Simulation summary

Ba3Sc(CO3)F7 (Cmcm, no. 63), conduction electrons / HSE06 + SOC (remark: The electrons are so heavy that they may hop rather than move in bands, which the calculation assumes) / maximum power factor divided by relaxation time at 900 K 2.9 ×10¹⁰ W/(m K² s)
AgAl3As2Te2 (P-4m2) / r2SCAN+rVV10 / rms thermal displacement of Ag atoms parallel to c at 298 K 0.145 Å / Ag RMS displacement ⊥ c at 298 K 0.193 Å / rms thermal displacement of Al atoms parallel to c at 298 K 0.109 Å / Al RMS displacement ⊥ c at 298 K 0.103 Å / rms thermal displacement of As atoms parallel to c at 298 K 0.103 Å / As RMS displacement ⊥ c at 298 K 0.094 Å
Rb3NaIr2O8 (C2/m, no. 12) / r²SCAN / main component Vzz of the EFG tensor at Ir -11.8 ×10²¹ V/m² / Ir quadrupolar asymmetry parameter ηQ 0.66
K2EuCuCl6 (P-1, no. 2) / r2SCAN+U+rVV10 / average volume of potassium atoms by Bader partitioning 22.5 Å3 / average volume of europium atoms by Bader partitioning 17.7 Å3 / average volume of copper atoms by Bader partitioning 11.5 Å3 / average volume of chlorine atoms by Bader partitioning 31.5 Å3
CoSeO4·H2O (C2/c, no. 15), 300 K / r2SCAN+U / ω at 90% κph accumulation (100 nm grains) 176 cm⁻¹
Hf2ZrSe6 (C2/m, no. 12) / r2SCAN + SOC (remark: The undoped crystal's own electrons and holes change the coefficient by 10 μV/K or more up to 10¹⁸ per cm³ at 600 K and up to 10¹⁹ at 900 K, and the second set's often at heavier doping and lower temperature too. Those values hang on the gap, and on giving electrons and holes the same relaxation time. r2SCAN usually makes a gap too narrow. HSE06 gives these bands a gap of 0.77 eV) / 900 K undoped thermopower along the axis of third-highest σ -32 uV/K
CaPbHgO4 (P2/m, no. 10) / r²SCAN / main component Vzz of the EFG tensor at Hg 12.2 ×10²¹ V/m² / Hg quadrupolar asymmetry parameter ηQ 0.94
K3Cr2NpS6 (C2/m) / r²SCAN / calculated min. direct gap 0.64 eV
Pt4AuZn (P4/mmm, no. 123), 197Au Mössbauer spectroscopy / r²SCAN / nuclear quadrupole splitting of Au -0.24 mm/s / main component Vzz of the EFG tensor at Au -2.25 ×10²¹ V/m² / Au quadrupolar asymmetry parameter ηQ 0.00
WPt6Au (P4/mmm, no. 123) / r²SCAN / main component Vzz of the EFG tensor at W 0.56 ×10²¹ V/m² / main component Vzz of the EFG tensor at Au 7.78 ×10²¹ V/m² / Au quadrupolar asymmetry parameter ηQ 0.00 / magnitude of CQ(Au) 103 MHz / highest nuclear quadrupole resonance frequency of gold 51.5 MHz
SrCaSn (Pnma, no. 62), V_Sn / DD-RSH-CAM (remark: further charges may be stable) / charge-state transition level (2+/+) referenced to the VBM 0.43 eV / charge-state transition level (2+/+) under the CBM 0.18 eV
barite-type KClO4, p-type transport / HSE06 + SOC (remark: The holes are so heavy that they may hop rather than move in bands, which the calculation assumes) / maximum power factor divided by relaxation time at room temperature 10 ×10¹⁰ W/(m K² s) / maximum power factor divided by relaxation time at 600 K 10 ×10¹⁰ W/(m K² s) / maximum power factor divided by relaxation time at 900 K 9.5 ×10¹⁰ W/(m K² s)
Mn6RhPt (P4/mmm) / r²SCAN / main component Vzz of the EFG tensor at Pt -13.0 ×10²¹ V/m² / Pt quadrupolar asymmetry parameter ηQ 0.10
MgCrRh6 (P4/mmm, no. 123) / r2SCAN + SOC / MAE density -0.26 MJ/m³ / E_MAE -0.18 meV per magnetic atom
La2PtAu3Ge4 (P-4m2, no. 115) / r²SCAN / main component Vzz of the EFG tensor at Pt -10.1 ×10²¹ V/m² / Pt quadrupolar asymmetry parameter ηQ 0.00
TiCoRhIr (Pmmm) / r²SCAN / magnitude of CQ(Co) 21.9 MHz / highest nuclear quadrupole resonance frequency of cobalt 4.61 MHz / main component Vzz of the EFG tensor at Ir 9.92 ×10²¹ V/m² / Ir quadrupolar asymmetry parameter ηQ 0.76
Ag2CdSiTe2Se2 (C2, no. 5) / r2SCAN+rVV10 / √⟨u_a²⟩ of Se at 298 K 0.132 Å / b-axis RMS displacement of Se at 298 K 0.144 Å / rms thermal displacement of Se atoms parallel to c at 298 K 0.143 Å
Ac2HgS4 (C2/m, no. 12) / r2SCAN+rVV10 / main component Vzz of the EFG tensor at Hg -69.3 ×10²¹ V/m² / Hg quadrupolar asymmetry parameter ηQ 0.00 / magnitude of CQ(Hg) 649 MHz / highest nuclear quadrupole resonance frequency of mercury 324 MHz
CoAuS2 (R-3m, no. 166) / HSE06 + SOC / Seebeck tensor component Saa at 600 K without doping -112 uV/K / intrinsic Seebeck coefficient along the c axis at 900 K -184 uV/K
Ba2SrZn2 (Cmmm) / r²SCAN / NN Ba–Sr separation 4.42 Å
Cs2LiMnCl6 (C2/m, no. 12) / r2SCAN + SOC / μ_orb of Mn (spins ∥ b) 0.005 Bohr magnetons
film of CaO2(001) (I4/mmm) on NaTmS2(0001) (R-3m) / r2SCAN+rVV10 with HSE06 band edges (remark: 4f levels left out; this method missed its lab check) / conduction band discontinuity ΔEc (positive if higher in the film) -0.47 eV
LiAg2IrCl8 (P2/m, no. 10) / r2SCAN+rVV10 / DOS at EF with SOC 0.50 per eV per atom
Sr4SbNTe (Cmcm) / r2SCAN + SOC (remark: The undoped crystal's own electrons and holes change the coefficient by 10 μV/K or more up to 10¹⁹ per cm³ at 900 K, and the second set's often at heavier doping and lower temperature too. Those values hang on the gap, and on giving electrons and holes the same relaxation time. r2SCAN usually makes a gap too narrow. HSE06 gives these bands a gap of 1.09 eV) / intrinsic σ/τ along c at room temperature 2.2e-06 ×10¹⁸ per Ω m s
La2ZnGe (P2_1/m, no. 11) / r²SCAN / total magnetic moment per atom 0.00 μ_B/atom
TlAuI3 (C2/m) / r2SCAN+rVV10 shifted to the HSE06 gap / threshold energy for direct absorption of 10 per micrometer 1.26 eV
InGa3N4 (P3m1, no. 156), Mg_In, μi fixed by the host's decomposition phases / r2SCAN with HSE06 band edges (remark: further charges may be stable) / formation energy with the Fermi level at midgap 0.50 eV
CuNi2IrO6 (P1), 193Ir Mössbauer spectrum / r²SCAN / nuclear quadrupole splitting of Ir -2.29 mm/s / main component Vzz of the EFG tensor at Ir -13.4 ×10²¹ V/m² / Ir quadrupolar asymmetry parameter ηQ 0.82
Co(CO3)(O2) (P1) / r2SCAN+U+rVV10 / in-plane hole effective mass 2.6 m_0 / hole DOS mass mdh 7.0 m_0 / effective valence band density of states (300 K) 4.7e+20 cm⁻³ / energy separation to the next valence band of the same spin 0.40 eV / splitting between the highest spin-up and highest spin-down valence states 0.26 eV
C24H26N4S2 (P-1, no. 2) / r2SCAN+rVV10 shifted to the HSE06 gap / limiting efficiency of a 0.5-micrometre-thick solar cell based on the direct absorption spectrum 3.8 %
ZrCuSiAs-type LaZnAsO (P4/nmm), F on O's site, in the growth that favours it most / r2SCAN with HSE06 band edges (remark: further charges may be stable) / defect formation energy ΔHD,q (q = 0, EF = EV) 0.46 eV
Mg2SiO4 (P-3m1), Sm on Mg's site, site 1a at 0 0 0, in the growth that favours it most / r2SCAN with HSE06 band edges (remark: further charges may be stable) / formation energy with the Fermi level at midgap -1.04 eV